DFT-PBEsol gives Mg (Im-3m) (remark: not checked against measurements; the phonons aren't converged; the lattice has imaginary phonons at 295 K in one or more functionals) a product ρλ of resistivity and mean free path (constant mean free path) of 8.39 ×10⁻¹⁶ Ω m². RPBE//r2SCAN+rVV10 gives the reaction C (adatom) + Si (top layer) → C (top layer) + Si (adatom) (an adatom's exchange into the top layer) on clean Si(001)-2×1, strained by −3.0% in its plane (2.22 nm² cell) (remark: not checked against measurements) an activation barrier of 0.98 eV and a reverse barrier of 1.50 eV. B2GP-PLYP-D3(BJ)//ωB97X-D3(BJ) predicts that the gas-phase dissociation TeHEt → TeEt + H (remark: not checked against measurements) has a bond dissociation energy at 0 K of 2.62 eV. DFT-r2SCAN predicts that an O atom (bonded to 1 Ga and 2 Zn; 3.97 Å from the defect) at an O vacancy (charge +2; the missing O was bonded to 1 Ga and 3 Zn; nearest metals Zn at 2.1 Å, Zn at 2.1 Å, Ga at 2.1 Å, Zn at 2.3 Å and Ga at 3.1 Å) in amorphous InGaZnO$_{4}$ (a-InGaZnO$_{4}$) (remark: such values missed their lab check; a learned potential made the glass) has a quadrupole coupling C_Q of ¹⁷O of 3.87 MHz and a field-gradient asymmetry η of 0.69. PBE0-D3(BJ)//ωB97X-D3(BJ) predicts that gaseous AgCl(PMe3) (name: chloro(trimethylphosphine)silver) (remark: not checked against measurements; the ion is at best metastable; a dipole-bound anion wouldn't show in this basis) has an adiabatic electron affinity of -0.10 eV. ωB97M-V/SMD//B3LYP-D4 predicts that the first transition state in the aqueous cleavage of the Si-Si bond of SiH(SiH3)(OH)-SiH3 (a cluster model of silicon) by water (helped by H3PO4) (3 further explicit waters, etchant at 1 mol/L, associative path; at this point: Si-O forms and H transfer) has a Si-Si Wiberg bond order (bond to the leaving group) of 0.94, an intrinsic atomic orbital charge on the central Si of 0.81 e, an intrinsic atomic orbital charge on the leaving Si of 0.31 e and a Si-O Wiberg bond order (forming bond) of 0.33. RPBE//rev-vdW-DF2 predicts that the reaction cyclo[C(CH3)CH2CH2CH2CH]* → cyclo[C(CH3)CH2CH2CHCH]* + H* on Si-terminated PtSi(011) (axes b < a < c) (remark: not checked against measurements) has a reaction energy (each species adsorbed separately) of -0.04 eV. r2SCAN+rVV10 predicts that a single Pd atom on freestanding graphene with a double vacancy (remark: not checked against measurements; leaving the opening costs more) has a barrier to pass through the sheet from where it lands of 0.13 eV. harmonic transition-state theory on optB88-vdW//rev-vdW-DF2 gives the reaction CH4* → CH3* + H* on Rh(211) (remark: the same calculation in rev-vdW-DF2 missed its lab check on barriers) a log10 of the forward rate constant in s⁻¹ (200 °C) of 7.8, a log10 of the forward rate constant in s⁻¹ (300 °C) of 8.5, a log10 of the forward rate constant in s⁻¹ (400 °C) of 9.1, a log10 of the backward rate constant in s⁻¹ (300 °C, per site at unit coverages) of 7.2 and a log10 of the reaction probability per collision from the gas (300 °C) of -2.9. ωB97M-V//ωB97X-D3(BJ) gives gaseous SnH2Br2 (name: dibromodihydridotin) a Br 4p share of the orbital emptied by vertical ionization of 99 % and a root-mean-square radius of the orbital emptied by vertical ionization of 2.3 Å. DFT-HSE06 gives Zn on Zr's site in ZrO2 (P42/nmc) (remark: this charge state isn't settled) a distance from the Zn atom to its nearest neighbour, O (charge +4) of 1.92 Å, a displacement of the Zn atom from the lattice site (charge +4) of 0.75 Å, a distance from the Zn atom to its nearest neighbour, O (charge 0) of 1.96 Å, a displacement of the Zn atom from the lattice site (charge 0) of 0.34 Å, a distance from the Zn atom to its nearest neighbour, O (charge -2) of 2.03 Å and a displacement of the Zn atom from the lattice site (charge -2) of 0.01 Å. DFT-r2SCAN predicts that an O atom (bonded to 3 In and 1 Ga; 3.08 Å from the defect) at an O vacancy (charge 0; the missing O was bonded to 3 In; nearest metals In at 1.8 Å, In at 2.0 Å, In at 2.0 Å, Ga at 3.2 Å and In at 3.6 Å) in amorphous In-Ga oxide (In:Ga = 1:1) (remark: not checked against measurements; a learned potential made the glass; with the core hole its sign may differ) has an initial-state O 1s binding-energy shift (relative to its element's mean in the defect-free film) of 0.03 eV and an initial-state O 1s binding-energy shift (relative to the same atom without the defect) of -0.02 eV. CCSD(T)//ωB97X-D3(BJ) gives gaseous ZnClI (name: chloroiodozinc) a vertical ionization energy of 10.09 eV. scalar-relativistic PBE0 gives an isolated pair of neutral N and I atoms (lowest electronic state found, relative to the separate atoms) (remark: not checked against measurements) an interaction energy (0.2 Å apart) of 6933.5 eV, an interaction energy (0.25 Å apart) of 4285.6 eV, an interaction energy (0.3 Å apart) of 2821.6 eV, an interaction energy (0.35 Å apart) of 1966.5 eV, an interaction energy (0.4 Å apart) of 1425.1 eV and an interaction energy (0.45 Å apart) of 1049.3 eV. DFT-PBEsol gives molybdenum (Im-3m, #229) (under a constant hydrostatic pressure of 8 GPa, in shear on (112) along [-1-11], other stresses relaxed, stress and strain counted from the hydrostatic state) (remark: not checked against measurements) an ideal shear strength (first peak of the true stress) of 17.5 GPa and an engineering shear strain at the peak stress of 17.5 %. HSE06 + Boltzmann transport with a constant relaxation time gives Ir$_{3}$Ge$_{7}$ (Im-3m, #229) (r2SCAN structure) (remark: the same calculation in r2SCAN missed its lab check on Hall coefficients for a constant mean free path; its Fermi surface is small, so slight doping could change this greatly) an ordinary weak-field Hall coefficient at 295 K (negative if electron-like) of 499 ×10⁻¹⁰ m³/C.